Simulation summary

[HSE06+D3(BJ)] AsP3 (space group No. 160): N(E) within ~0.4 eV of E_F = 0.111 states/eV per atom
[PET-OMAD-S (machine-learned potential)] Ag2GeSiS4 (space group No. 31): ΔH_f = -0.35 eV atom⁻¹